HfVGe [P4/nmm], (100) surface, 3.7 Å film / DFT-PBEsol / γ_surf: 2.53 J/m^2
BaPtZnIn (11-20) surface [R3m], film thickness 9.0 Å / DFT-PBEsol / vacuum work function: 3.30 eV
Co2NiCu2 [R-3m] / DFT-r2SCAN / V/N: 11.0 Å^3/atom
TaPt3Ni [C2/c] / DFT-PBEsol / density of states within about 0.2 eV of the Fermi energy: 0.882 states/eV per atom
L10 MnAl, Mg(Mn), substitution level 1/16 / DFT-r2SCAN / ΔE_sub: 1.19 eV
Sc3Se (110) surface [I-4], film thickness 7.8 Å / LDA (VWN) / density of states within about 0.2 eV of the Fermi energy: 1.393 states/eV per atom
KAcSeTe [R3m], V(Te)[0], 28-atom supercell, referenced to the pure elements / DFT-PBEsol (remark: doubtful) / formation energy: 3.83 eV
Zr3MoRu2Si3 [Cm], Hf(Zr) (site 1 of 2), substitution level 1/9 / DFT-r2SCAN / ΔE_sub: 0.04 eV
GdVO4 (100) surface [I4_1/amd], film thickness 3.6 Å / HSE12s / maximum spin magnetic moment on a single atom: 6.950 Bohr magnetons
RhNi4CuAl6 [Amm2], neutral Ni-on-Al antisite (next to 6 Al, 6 Ni and 2 Rh), 24-atom cell, from the pure elements / DFT-HSE06 (remark: doubtful: it includes the strain energy of another functional's geometry) / formation energy: 1.59 eV
LuSi2TaO8 [I-4m2], V(O)[0] (site 1 of 2), supercell size: 36 atoms / DFT-HSE06 / largest displacement of a host atom: 0.173 angstrom
FeCo2B [Pna2_1] / SCAN+rVV10 (remark: doubtful: it includes the strain energy of another functional's geometry) / enthalpy of mixing ΔH_mix from the Pnma end members Fe3B and Co3B: -4.539 meV/atom
Sr2AuAl (11-20) surface [R3m], film thickness 4.5 Å / DFT-r2SCAN / γ_surf: 0.63 J/m^2
V2Mo2Ge3Si5 [Amm2], Ti(V) (next to 3 Ge and 7 Si), substitution level 1/6 / r2SCAN+rVV10 / density of states within about 0.4 eV of the Fermi energy: 0.332 states/eV per atom
Al4P2BiAs [I-4] / PBEsol+D3(BJ) / formation energy per atom: -0.26 eV atom⁻¹
HfN (11-20) surface [P6_3/mmc], film thickness 7.9 Å / CHGNet 0.3.0 (machine-learned potential) / γ_surf: 1.11 J/m^2
MgAuBiTe3 [P2_1/m], Cd(Mg), substitution level 1/4 / PBEsol+D3(BJ) (remark: doubtful: it includes the strain energy of another functional's geometry) / ΔE_sub: 1.07 eV
Mn5Fe [Cmmm] / DFT-PBEsol (remark: doubtful) / density of states within about 0.2 eV of the Fermi energy: 1.169 states/eV per atom / spin polarisation near the Fermi level: -5.36 % / arithmetic mean of the Voigt and Reuss shear moduli: 128.2 GPa / polycrystalline Young's modulus (Hill): 316.9 GPa / maximum spin magnetic moment on a single atom: 1.503 Bohr magnetons / Poisson's ratio ν_H in the Hill approximation: 0.236
BaIrRhB2 (100) surface [I-4m2], film thickness 3.9 Å / HSE12s (remark: doubtful) / density of states within about 0.2 eV of the Fermi energy: 0.519 states/eV per atom
SnSb3 (0001) surface [R-3m], film thickness 11.0 Å / r2SCAN-L / vacuum work function: 4.53 eV
La5AuSn2 [Pbam] / DFT-PBEsol / B_0: 51 GPa
In6As5Sb [C2], Pb substituting for In (next to 4 As), 1 in 24 / DFT-PBEsol (remark: doubtful) / ΔE_sub: 0.94 eV
ZnInAsSe [R3m] / PET-MAD-S 1.6+D3(BJ) (machine-learned potential) (remark: without LO-TO splitting) / highest Γ-point phonon frequency: 237 1/cm
Y2AuZn3Ga4 [P-4m2], C(i)[0], 30-atom supercell, referenced to the pure elements / PET-OMat-S (machine-learned potential) / formation energy: 2.27 eV